- (010) triclinic ordered Ba0.25Sr0.75BeF4 surface [P1, #1]: r2SCAN E_surf 0.4 J m-2
- orthorhombic CeRhAuSi [Cmcm, #63]: r2SCAN ρ 9.83 g/cm3, energy above the convex hull of competing phases -15 meV/atom, crystal binding energy relative to isolated atoms 5.40 eV atom⁻¹, density of states at the Fermi energy 0.60 per eV per atom
- (131) orthorhombic HfNiB2 surface [Cmcm, #63], spin-restricted: r2SCAN work function φ 4.4 eV
- rhombohedral dilithium chromate (Li2CrO4) [R-3, #148]: HSE06 computed electronic band gap 4.4 eV